First-principles data

## amorphous HfO2 with 6.7 OH per nm², (cyclopentadienyl)tris(dimethylamido)hafnium adsorbed on a full inhibitor layer of trimethoxy(phenyl)silane (bound by SiPh(OMe)3 + H* → SiC8H11O2* + CH4O; 2.5 per nm²), 1.19 nm² cell, gas at 10 Pa
transition-state theory on r2SCAN+rVV10 results
remark: not checked against measurements; one patch of a glass that a learned potential made; with estimated vibrations
log10(θ) at adsorption-desorption equilibrium for the intact molecule, 250 °C, reactions ignored: -8.5

## bare (0001) face of ruthenium, reaction Hf(NMe2)4 → Hf(NMe2)3* + NMe2* (Hf(NMe2)4 = tetrakis(dimethylamido)hafnium) at a full inhibitor layer of (dimethylamino)dimethyl(octyl)silane (bound by SiMe2(nOct)(NMe2) → SiC12H28N* + ½ H2; 1.9 per nm²), less one molecule per cell,, 1.57 nm² supercell
r2SCAN+rVV10 results
remark: the reference layer relaxed to a lower form
Bader charge on the reacting Hf atom in the transition state: 2.29 e
Bader charge on the reacting N atom in the transition state: -1.15 e

## bare Cu(111), reaction RuO4 → RuO3* + O* at a full inhibitor layer of octylphosphonic acid (bound by OctPO3H2 → PC8H18O3* + ½ H2; 5.4 per nm²), 1.48 nm² cell, gas at 10 Pa
transition-state theory on optB88-vdW//r2SCAN+rVV10 results
remark: not checked against measurements; a higher saddle may lie on the way; the inhibitors move aside, over an unknown barrier; the product can fall back, so it assumes a further step that takes 1 s; with estimated vibrations
log10 of the net turnover frequency in s⁻¹ at 150 °C, neglecting competing reactions: -24.5
log10 of the net turnover frequency in s⁻¹ at 250 °C, neglecting competing reactions: -22.2
log10 of the net turnover frequency in s⁻¹ at 350 °C, neglecting competing reactions: -20.5

## bare TiN(100) slab, reaction Mo(CO)6 → Mo(CO)5* + CO* at a full inhibitor layer of butanethiol (bound by BuSH → C4H9S* + ½ H2; 5.6 per nm²), 1.78 nm² supercell
r2SCAN+rVV10 results
remark: not checked against measurements; from a constrained structure, not a true saddle; its electronic state is in doubt; the reference layer relaxed to a lower form
activation energy E_a referenced to the adsorbed state: 5.08 eV

## bare (110) face of tungsten, H2 adsorbed on a full inhibitor layer of C6H6 (bound by C6H6 → C6H5* + ½ H2; 2.7 per nm²), 1.48 nm² supercell
optB88-vdW//r2SCAN+rVV10 results
remark: r2SCAN+rVV10 missed its lab check on layers' densities and losses
E_ads of the molecule (negative = bound): -0.10 eV

## Si(100)-(2×1) with one Si–OH and one Si–H per dimer and all Si–OH sites along the same edge of the row, reaction Si-H* + MoCl5 → Si-Cl* + MoHCl4 at a full inhibitor layer of (dimethylamino)trimethylsilane (bound by SiMe3(NMe2) + H* → SiC3H9* + C2H7N; 3.4 per nm²), lateral cell area 1.18 nm², under 10 Pa of gas
transition-state theory on HSE06-D3(BJ)//r2SCAN+rVV10 results
remark: not checked against measurements; from a constrained structure, not a true saddle; its electronic state is in doubt; with estimated vibrations
activation energy of the reaction from the adsorbed state, from the local Arrhenius slope at 400 °C: 3.46 eV
log10 of the forward rate constant from the adsorbed state (s⁻¹) at 400 °C: -13.4

## amorphous SiO2 with 4.1 OH per nm², bis(cyclopentadienyl)nickel adsorbed on a full inhibitor layer of (dimethylamino)trimethylsilane (bound by SiMe3(NMe2) + H* → SiC3H9* + C2H7N; 2.8 per nm²), less one molecule per cell,, 1.45 nm² cell
transition-state theory on rev-vdW-DF2//r2SCAN+rVV10 results
remark: not checked against measurements; one patch of a glass that a learned potential made; the slab has a lower form; with estimated vibrations
Arrhenius activation energy of molecular desorption at 250 °C: 0.52 eV
decadic logarithm of the molecular desorption rate constant in s⁻¹ at 150 °C: 10.0
decadic logarithm of the molecular desorption rate constant in s⁻¹ at 250 °C: 11.2
decadic logarithm of the molecular desorption rate constant in s⁻¹ at 350 °C: 12.0